{"compound": "InS", "space_group": "Pnnm", "system": "-3% biaxial strain in the (010) plane", "method": "GGA-PBEsol", "remark": "doubtful: it relaxed to a cell whose proportions differ from the given one's by over 8%", "energy relative to the unstrained structure [meV atom⁻¹]": 8.026, "average in-plane normal stress (+ tensile, − compressive) [GPa]": -1.884}
{"compound": "NiInAs", "space_group": "P4/nmm", "method": "r²SCAN", "DOS within ~0.2 eV of EF [states/eV per atom]": 0.398, "directionally averaged bare plasma frequency [eV]": 4.303, "intraband plasma frequency ωp (E ∥ ab) [eV]": 4.293, "ħω_p,c [eV]": 4.322, "(ρλ)_avg over directions [10⁻¹⁶ Ω m²]": 15.14, "product of resistivity and electron mean free path in the ab plane [10⁻¹⁶ Ω m²]": 15.69}